Simulation summary

Q: What does PBEsol give for a (100) surface slab of ThCu₂Ge₂ (~8 Å thick, indexed on the ordered crystal's axes, outermost Cu replaced by Ag)?
A: The mean distance to the nearest neighbour is 2.585 Å, the height between the outermost atoms is 7.084 Å and the distance from a replaced site to the nearest atom of the rest of the film is 2.514 Å.

Task: estimate the PBEsol result for the WSiGe(0001) surface (space group P3₂12, #153) (6.7 Å slab).
Answer: mean distance to the nearest neighbour 2.528 Å, distance between the film's outermost nuclei 4.882 Å and shortest distance between two atoms 2.438 Å